aqueous species In(H2PO2)(H2O)5²⁺, octahedral, singlet, ligand bound by 1 O; ligand, in any protonation state: hypophosphite by B3LYP-D4/C-PCM with 12 explicit outer waters -> dav(In–O_ligand) 2.144 Å, mean In–O(aqua) distance 2.204 Å, number of H-bonds donated by the solute to the outer waters 9, number of H-bonds accepted from outer-shell waters 4
aqueous [In(NO3)3(H2O)3], octahedral, singlet, ligand bound by 3 O; ligand, in any protonation state: nitrate by B3LYP-D4/C-PCM with 12 explicit outer waters (remark: a species may have a lower form) -> dav(In–O_ligand) 2.233 Å, mean In–O(aqua) distance 2.179 Å, number of H-bonds donated by the solute to the outer waters 5, number of H-bonds accepted from outer-shell waters 6